Calculated properties

Compound; Space group; Theory; Highest principal refractive index at 1550 nm
Cd8TeSe7; F-43m; r2SCAN with the gap of HSE06, with independent particles; 2.56
Ga4Se3S; P6_3mc; r2SCAN+rVV10 with the gap of HSE06, with independent particles; 2.67
CaZnSiO4·H2O; Cc; r2SCAN with the gap of HSE06, with independent particles; 1.66
chalcopyrite AgGaTe2; -; r2SCAN+rVV10 with the gap of HSE06, with independent particles; 3.12